{"formula": "WTiO5", "sg": "Cc", "case": "+1.6% (100) biaxial strain", "xc": "PBE", "hole mass (harmonic mean over directions) [m_e]": 3.247, "energy relative to the unstrained cell [meV/atom]": 3.569, "mean in-plane stress, positive in tension [GPa]": 3.271}
{"formula": "HfMg2SiO6", "sg": "R3", "xc": "PBEsol+U", "computed smallest direct gap [eV]": 4.801}
{"formula": "GeTi2SnS6", "sg": "P4/mmm", "xc": "PBEsol", "density [g/cm³]": 3.931, "mean distance to the nearest neighbour [Å]": 2.515, "lattice constant a [Å]": 4.663, "lattice constant c [Å]": 9.313, "mean distance from the Ge site to its 12 nearest neighbours [Å]": 3.267}
{"formula": "B6N5Sb", "sg": "R32", "xc": "rev-vdW-DF2", "volume [Å³ per atom]": 11.5}